AgInSnBr6 (P42nm) was studied in r²SCAN+rVV10, where its EFG tensor eigenvalue V_zz for Sn equals -1.90 ×10²¹ V/m² and its EFG asymmetry (Sn) equals 0.21.
Within r²SCAN+rVV10, La6GeS5 (C2/m) is found to have a bulk elastic modulus of 81 GPa.
Within r²SCAN+rVV10, La4PN2Te2 (C2/m) is found to have a mean atomic volume of 27 Å³ per atom.
Al4FeY (P2_1/m) was studied in r²SCAN, where its g(E_F) equals 0.33 per eV per atom.
Within r²SCAN+rVV10, PuCsS2 (R-3m) is found to have an energy above the hull (EAH) of 0.0 meV atom⁻¹, a cohesive energy per atom of 4.61 eV/atom, a density ρ of 6.06 g cm⁻³ and a heat of formation with spin-orbit effects included of -1.938 eV/atom.
BiSn3Se6 (P21/m) was studied in r²SCAN+rVV10, where its elastic modulus c11 equals 37.4 GPa, its elastic modulus c12 equals 29.0 GPa, its elastic modulus c13 equals 24.5 GPa, its elastic modulus c22 equals 85.8 GPa, its elastic modulus c23 equals 18.4 GPa and its elastic modulus c33 equals 35.1 GPa.
Within r²SCAN, AlAu3Mn2 (Cmmm) is found to have an electron occupation of the 3d subshell per manganese atom of 5.5, an E_F-referenced center of mass of the occupied Mn 3d partial DOS of -3.59 eV, an electron occupation of the 5d subshell per gold atom of 9.7, an E_F-referenced center of mass of the occupied Au 5d partial DOS of -5.49 eV, an electron occupation of the 3p subshell per aluminum atom of 2.6 and an E_F-referenced center of mass of the occupied Al 3p partial DOS of -4.61 eV.
ZnPt2Y3 (P4/mmm) was studied in r²SCAN, where its formation energy from the elements equals -1.0 eV/atom.
Ag2TcCl6 (R-3) was studied in r²SCAN+rVV10, where its conduction-band effective mass parallel to the ab plane equals 3.0 m_e and its m_e*[001] equals 2.6 m_e.
Ru2CoBa3O9 (Cmcm) was studied in HSE06, where its calculated smallest direct band-gap energy E_g,dir equals 2.28 eV.
Within r²SCAN+U, Pt2NiZnO6 (Cmmm) is found to have a calculated E_gap of 1.2 eV.
NbLi2Br6 (R-3) was studied in r²SCAN+rVV10, where its energy above the hull (EAH) equals 16 meV atom⁻¹, its cohesive energy per atom equals 3.44 eV/atom and its density ρ equals 4.19 g cm⁻³.
AuBaF (Cmcm) was studied in r²SCAN+rVV10, where its real part of the dielectric function at 633 nm equals 13 and its imaginary part of the dielectric constant at a wavelength of 633 nm equals 3.4.
Within r²SCAN+U shifted to the HSE06 gap, cerium oxychloride (CeOCl) (P4/nmm) is found to have a direct absorption edge (α = 1 μm⁻¹) of 3.68 eV, a direct absorption edge (α = 10 μm⁻¹) of 6.59 eV and a 589 nm absorption coefficient due to k-conserving transitions of 0.00 per μm.
Within r²SCAN shifted to the HSE06 gap, AgAuF4 (Fddd) is found to have a refractive index at 589 nm for light polarized along a of 2.10, a refractive index along the b axis at 589 nm of 1.69 and a refractive index for 589 nm light polarised parallel to the c-axis of 1.92.
Within r²SCAN+rVV10, GdSCl (P21/c) is found to have an energy above the hull (EAH) of 1 meV atom⁻¹, a cohesive energy per atom of 5.42 eV/atom and a density ρ of 4.97 g cm⁻³.